Task: estimate the PBE0-D3(BJ)//ωB97X-D3(BJ) result for the homogeneous gas reaction GeCl4 + H → GeCl3 + HCl (abstraction by H) (remark: the same calculation in ωB97M-V missed its lab check on activation energies).
Answer: H(TS) − H(separated reactants) at 298 K on the doublet (S = 1/2) surface 24.3 kJ/mol

Q: What does transition-state theory on ωB97M-V//r2SCAN+rVV10 give for the etch step (*Si)3SiH + H2(g) → (*Si)2SiH2 + *SiH (H2 breaking the Si-Si back bond) on Si(111) capped by a monolayer of H, one on each topmost Si (1.15 nm² cell) (remark: r2SCAN+rVV10 missed its lab check on barriers)?
A: The log10 of the reaction rate per free site (s⁻¹) from the gas at 1 Torr and 25 °C is -47.0, the log10 of the reaction rate per free site (s⁻¹) from the gas at 1 Torr and 250 °C is -25.0 and the log10 of the reaction rate per free site (s⁻¹) from the gas at 1 Torr and 600 °C is -13.3.

Task: estimate the HSE06 ΔSCF on r2SCAN geometries result for an O atom (of a hydroxyl; neighbours In at 2.12 Å (which has 6 O), In at 2.20 Å (6 O), In at 2.38 Å (6 O); H at 0.984 Å; 0.98 Å from the defect) at interstitial H (charge +1; as a hydroxyl; nearest metals In at 2.7 Å, In at 2.7 Å, In at 2.8 Å, In at 3.0 Å and In at 3.1 Å) in a-In–Ga–Zn–O with cation ratio In:Ga:Zn = 4:1:1 (remark: a learned potential made the glass; the structure isn't a minimum in HSE06; includes a lasting rearrangement of the glass; without the cell's charged background, about 0.2 eV higher per unit of positive charge).
Answer: O 1s BE shift vs. mean O BE of the defect-free film 1.46 eV

Task: estimate the optB88-vdW//rev-vdW-DF2 result for CH2C(CH)N adsorbed on Si-terminated TaSi2(10-12) (remark: the same calculation in rev-vdW-DF2 missed its lab check).
Answer: formation energy relative to CH4(g), NH3(g) and H2(g) 2.80 eV

Task: estimate the HSE06 on r2SCAN+rVV10 geometries result for wurtzite AlN with In on 16.7% of the cation sites ((0001) film at +1% biaxial strain, one quasi-random Al40In8N48 cell, uniform polarization reversal through the layered hexagonal structure).
Answer: calculated band gap (at the transition state) 3.61 eV

Task: estimate the HSE06 on r2SCAN geometries result for slip by [0001] on (10-10) in Ge (P63/mmc) (between atomic planes 2.31 Å apart) (remark: not checked against measurements; the cell has little or no gap).
Answer: unstable stacking energy, atoms relaxed only perpendicular to the fault plane 1338 mJ/m²

Q: What does ωB97M-V//ωB97X-D3(BJ) give for the gas-phase dissociative electron attachment e⁻ + Sc(SiMe3)Cl2 → Sc(SiMe3)Cl + Cl⁻ (remark: not checked against measurements)?
A: The minimum energy thermochemically required for the reaction at 0 K is 1.59 eV.

Task: estimate the PBEsol ΔSCF on HSE06 geometries result for a Si atom (bonded to 3 O at 1.65 to 1.74 Å and 1 Ti at 2.61 Å; bonded to the added Ti; 1.3 Å into the amorphous SiO2 from the interface) at Ti on Hf's site (charge -4; spin moment 2 μB; at the interface) in a stack of amorphous HfO2/amorphous SiO2 heterostructure (remark: atoms' shifts narrowly missed their lab check; one small model of the interface; the mean of any spin-split line; includes a wider rearrangement of the stack; atoms move off their sites; the frozen core made Si's shifts 12% too large in test molecules).
Answer: Si 2p CLS vs. mean BE inside defect-free a-SiO2 -2.56 eV

Task: estimate the RPBE//PBE0-D3(BJ) result for the gas-phase reaction Al(iPr-amd)I2 → AlI2 + iPr-amd (iPr-amd: N,N'-diisopropylacetamidinate) (remark: not checked against measurements).
Answer: ΔH_298K of reaction 408.3 kJ/mol

Task: estimate the rev-vdW-DF2 result for interstitial C at the coincidence interface of tetragonal MoSi2(110) with two sheets of graphene (one solute atom per 0.71 nm², matched at 4:13 surface cells, rotated by 13.9°, graphene strained by 2.1% and 1.8%) (remark: not checked against measurements; an idealized interface, with no sites tried inside the graphene).
Answer: segregation energy of the most favorable segregation site, with respect to an interstitial site in bulk MoSi2 (negative for binding) -3.53 eV

Task: estimate the DFT (r2SCAN) result for Cl replacing Ru at the coincidence heterointerface of RuAl(110) and the Ta-terminated (0001) face of WC-prototype TaN (one solute atom per 1.51 nm², matched at 6:10 surface cells, rotated by 24.7°, TaN strained by 1.6% and -0.5%) (remark: not checked against measurements; an idealized interface, with no sites tried inside the TaN; the host has moments that may be an artifact; the conductor would break within itself first).
Answer: EFS^seg, bulk RuAl substitutional site to RuAl fracture surface (negative if bound) -4.66 eV

Task: estimate the r2SCAN ΔSCF result for an In atom (with a share of the trapped electrons; neighbours O at 2.11 and 2.21 Å; nearest metal Zn at 2.66 Å; 2.28 Å from the defect) at an O vacancy holding one H (charge -1; as H on metal; the missing O was bonded to 2 In and 1 Zn; nearest metals Zn at 1.8 Å, In at 2.3 Å, In at 2.3 Å, Ga at 3.2 Å and Ga at 3.7 Å) in amorphous InGaZnO4 with a low mass density of 4.75 g cm⁻³ (remark: not checked against measurements; a learned potential made the glass; metals trap two of the electrons, and in HSE06 such forms are almost never as stable as charge +1; without the cell's charged background, about 0.2 eV higher per unit of positive charge).
Answer: In 3d BE shift vs. mean In BE of the defect-free film -0.12 eV

Q: What does rev-vdW-DF2//r2SCAN+rVV10 give for the reaction Hf(NMe2)4 → C8H23HfN4* + H* (by C-H scission; Hf(NMe2)4 = tetrakis(dimethylamido)hafnium) at a full inhibitor layer of trimethoxy(propyl)silane (bound by Si(nPr)(OMe)3 → SiC5H13O2* + CH2O* + ½ H2; 2.0 per nm²) on clean (110) surface of tungsten (1.48 nm² cell) (remark: not checked against measurements; an unconfirmed saddle; the inhibitors move aside, over an unknown barrier)?
A: The apparent activation energy relative to the separated reactants is 0.78 eV, the activation energy from the adsorbed state is 1.51 eV and the ETS(inhibited) − ETS(uninhibited), each at its best site is 3.82 eV.

Q: What does G0W0 from r2SCAN + r2SCAN relaxation energies give for As at an interstitial site in monoclinic B4C (Cm) (remark: a lower state may be missing; the host's gap may be too narrow; the guest may have taken a host atom's site; not converged with the cell's size; not checked against measurements)?
A: The (+/−) defect level above the top of the valence band is 1.90 eV.

Q: What does r2SCAN+rVV10 give for boron-doped wurtzite AlN (8.33% of cation sites) ((0001) film at +3% biaxial strain, one quasi-random Al44B4N48 cell, uniform polarization reversal through the layered hexagonal structure)?
A: The transition-state volume per cation is 18.82 Å³, the c/a ratio at the saddle point is 1.387 and the calculated band gap (at the transition state) is 3.83 eV.

Q: What does r2SCAN-D4//ωB97X-D3(BJ) give for the gas-phase dissociative ionization e⁻ + Mo(iPrCp)2H2 → Mo(iPrCp)2H⁺ (rearranged) + H + 2 e⁻ (remark: not checked against measurements; a ground state's spin is unsure)?
A: The minimum energy thermochemically required for the reaction at 0 K is 8.55 eV.

Q: What does B2GP-PLYP-D3(BJ)//ωB97X-D3(BJ) give for gaseous Zr(NEt2) (name: (diethylamido)zirconium) (remark: not checked against measurements; a ground state's spin is unsure)?
A: The ionization energy without geometry relaxation is 5.59 eV, the adiabatic ionization potential with rearrangement of the cation is 5.45 eV and the EA_vert is 0.21 eV.

Task: estimate the PBE0-D3(BJ) result for gaseous [Ca(OEt)2]2.
Answer: minimum Ca-O distance from the central atom to a ligand 2.020 angstrom, longest Ca–O distance from central atom to ligand 2.243 angstrom, q_IAO of the central Ca 1.84 e, net atomic charge of the central calcium atom by Bader partitioning 1.62 e and through-space distance between the two central atoms 3.376 angstrom

Task: estimate the DFT (r2SCAN) result for an O atom (neighbours Ga at 1.82 Å (which has 4 O), Zn at 2.05 Å (4 O), Zn at 2.12 Å (5 O), In at 2.18 Å (5 O); 2.57 Å from the defect) at an O vacancy (charge 0; the missing O was bonded to 2 In and 1 Ga; nearest metals In at 1.7 Å, In at 1.8 Å, Ga at 2.4 Å, In at 3.0 Å and Ga at 3.4 Å) in amorphous In-Ga-Zn oxide (In:Ga:Zn = 3:2:1) (remark: not checked against measurements; a learned potential made the glass; with the core hole its sign may differ).
Answer: initial-state O 1s core-level binding energy shift relative to the O average in the defect-free film 0.33 eV and initial-state O 1s core-level shift (CLS) from the same atom's binding energy in the pristine structure 0.41 eV

Task: estimate the ωB97M(2)//PBE0-D3(BJ) result for the gas-phase reaction Ti(NEt2)4 + H2S → Ti(NEt2)3(SH) + HNEt2 (remark: not checked against measurements; the barrier from the reactants' complex may be much higher).
Answer: ΔH‡ (298 K), one step, relative to separated reactants 3.4 kJ/mol

Task: estimate the r2SCAN+rVV10 result for polar orthorhombic (Pca21) ZrO2 with La on 6.25% of the cation sites and compensating vacancies on 1.56% of the O sites ((001) film at -1% biaxial strain, one quasi-random Zr30La2O63 cell, single domain, axis 1 the long one and 3 along the polarization as counted from fluorite).
Answer: frozen-ion piezoelectric constant e33 0.63 C m⁻², internal-strain part of the piezoelectric stress constant e33 -2.02 C m⁻² and C33 (clamped-ion) 416 GPa

Q: What does RPBE give for a coherent epitaxial Ir film on Pd(110) (remark: the same calculation in r2SCAN+rVV10 missed its lab check on wetting; the program warned about an electronic state; the slab's magnetism may be an artefact)?
A: The wetting energy per atom for monolayer 1 (relative to unstrained bulk metal, negative if wetting is favorable) is 1.11 eV, the formation energy per atom of monolayer 3 relative to the unstrained bulk metal is 0.27 eV, the change in surface free energy from the first ML at 0 K, with the metal chemical potential set to the bulk metal is 1.59 J m⁻², the mean adatom binding energy in the first ML, gas-phase atom reference (positive = bound) is 5.41 eV and the energy per atom to bury the first monolayer beneath the top substrate layer is -0.59 eV.

Q: What does LAK on r2SCAN geometries give for a Ga atom (neighbours O at 1.88, 1.90, 1.90, 1.99 and 2.07 Å; nearest metal Ga at 2.91 Å; 3.92 Å from the defect) at an O vacancy (charge +1; the missing O was bonded to 3 Ga; nearest metals Ga at 1.5 Å, Ga at 1.9 Å, Ga at 2.1 Å, Ga at 3.2 Å and Ga at 3.5 Å) in amorphous oxide of In and Ga in the atomic ratio 1:5 (remark: not checked against measurements; a learned potential made the glass; the isotropic part lacks core polarization; this form is never the stable one in HSE06)?
A: The A_iso(⁶⁹Ga) is 34.1 MHz, the smallest-magnitude ⁶⁹Ga A-tensor principal value is 32.1 MHz, the ⁶⁹Ga HFC tensor principal value of intermediate magnitude is 32.4 MHz and the ⁶⁹Ga hyperfine coupling Azz (largest-magnitude principal value) is 37.7 MHz.

Task: estimate the scalar-relativistic MP2 result for an isolated system of one neutral silicon atom and one neutral molybdenum atom (lowest electronic state found, relative to the separate atoms) (remark: not checked against measurements; less sure, as one determinant describes the pair poorly).
Answer: interatomic potential at 1.3 Å 25.99 eV

Task: estimate the r2SCAN+rVV10 result for wurtzite AlN with Zn on 4.17% of the cation sites and O on 4.17% of the anion sites (stress-free, one quasi-random Al46Zn2N46O2 cell, single domain) (remark: not checked against measurements).
Answer: 33 component of the piezoelectric stress tensor e 1.49 C m⁻², 31 component of the piezoelectric stress tensor e -0.57 C m⁻², 15 component of the piezoelectric stress tensor e -0.32 C m⁻² and e31,f -0.99 C m⁻²

Task: estimate the DFT-PBEsol result for C at the coincidence interface of Cu(111) with Ti(0001) (one solute atom per 0.66 nm², matched at 4:3 surface cells, rotated by 30°, Ti strained by -0.6% and -0.6%) (remark: the same calculation in r2SCAN missed its lab check; an idealized interface, with no sites tried inside the Ti; a lower, rearranged form isn't counted; the conductor would break within itself first).
Answer: change in ideal work of separation per segregant atom, Rice-Wang thermodynamic model, segregant on the Ti fracture surface (negative if embrittling) -0.95 eV

Q: What does r2SCAN-D4//ωB97X-D3(BJ) give for the gas-phase dissociative electron attachment e⁻ + SnH3(iPr) → SnH3 + iPr⁻ (remark: not checked against measurements)?
A: The minimum energy thermochemically required for the reaction at 0 K is 2.69 eV.

Q: What does PBEsol with a finer k-mesh on r2SCAN+rVV10 geometries give for a shorted capacitor of wurtzite AlN (0001) between N-ended TiN(111) electrodes (8 cation planes thick, rock-salt TiN strained to fit the film, abrupt single-domain model) (remark: the same calculation in r2SCAN+rVV10 missed its lab check; an electrode reconstructed; sensitive to the k-mesh; includes any change in the interface's bonding)?
A: The electron barrier with polarization pointing away from the electrode minus that with it pointing toward the electrode is -0.44 eV.

Q: What does DLPNO-CCSD(T)/CBS//B3LYP-D4 plus ωB97M-V/SMD solvation give for the aqueous cleavage of the Si-H bond of Si(OH)F2-H by OH⁻ (3 further explicit waters, etchant at 1 mol/L, associative path) (remark: this method missed its lab check)?
A: The free energy of activation ΔG_act (25 °C, max. rise from reactants or any prior minimum) is 80.7 kJ/mol and the log10 of the per-bond transition state theory rate in s⁻¹ at 25 °C in 1 M etchant is -1.4.

Q: What does ωB97M-V/SMD//B3LYP-D4 give for the aqueous cleavage of the Si-Si bond of Si(OSiH3)3-SiH3 (a cluster model of silicon under its native oxide) by HF (3 further explicit waters, etchant at 1 mol/L, associative path) (remark: this method missed its lab check)?
A: The ΔE_elec of the reactant complex vs. separated reactants is -20.1 kJ/mol, the electronic energy ΔE of transition state 1 (2 hydrogen transfers and Si–F bond formation) referenced to the free reactants is -5.2 kJ/mol, the first-intermediate (adduct) electronic energy relative to the free reactants is -15.8 kJ/mol, the ΔE‡_elec (separated reactants → TS2, Si–Si bond rupture) is 34.1 kJ/mol, the ΔEel(separated reactants → IM2, bond broken and new group on the central atom) is 18.9 kJ/mol and the relative electronic energy of TS3 (H transfer, separated reactants set to zero) is 21.2 kJ/mol.

Q: What does optB88-vdW//r2SCAN+rVV10 give for the reaction [CHO2]* + Ru(EtCp)2 → EtCp* + [CHO2]Ru(EtCp) (Ru(EtCp)2 = bis(ethylcyclopentadienyl)ruthenium) at a full inhibitor layer of HCOOH (bound by HCOOH + NH2* → CHO2* + NH3; 4.3 per nm²) on amorphous Si3N4 with 4.3 NH2 and 4.3 NH per nm² (1.16 nm² cell) (remark: not checked against measurements; its edge-sharing tetrahedra may be unusually reactive; one patch of a glass that a learned potential made; the slab has a lower form)?
A: The reaction energy before product desorption, relative to the separated reactants is 1.83 eV and the ΔEr for non-interacting reactants going to non-interacting products is 2.93 eV.

Task: estimate the rev-vdW-DF2 result for the reaction MoOBr4* → MoOBr3* + Br* on Mo/N-terminated β-Mo2N(001) (remark: this method missed its lab check).
Answer: Ea from the adsorbed reactant 0.02 eV and transition-state level on the energy profile, with the gas-phase reactant as zero -6.44 eV